| Formula | Symmetry | Case | Method | Remark | Surface energy [J/m²] |
|---|---|---|---|---|---|
| Bi2SSe2(001) surface | Pnma | 11.2 Å film | PET-OMAD-S (machine-learned potential) | - | 0.30 |
| Sr2Cu2CoO2S2(100) surface | I4/mmm | 3.8 Å film | r2SCAN | - | 0.74 |
| BaAsF | C2/m | (010) surface, 4.5 Å film | r2SCAN | - | 0.34 |
| Ir8Ni(100) surface | I4/mmm | 8.1 Å film | LDA (VWN) | doubtful: it includes the strain energy of another functional's geometry | 3.50 |